formula & symmetry & method & remark & result \\
\hline
Ta2AlLuN4O2 & Fmm2 & r²SCAN & - & calculated density 8.797 g/cm3; avg. NN distance rNN 1.936 Å; lattice constant a 7.574 Å; lattice constant b 7.725 Å; c-axis length 8.412 Å; ⟨dNN⟩ (Al site, 8-fold coordination) 2.546 Å \\
Nb3ZnIn2 & P4/mmm & GGA-PBEsol & without LO-TO splitting & highest Γ-point phonon frequency 244 cm^-1 \\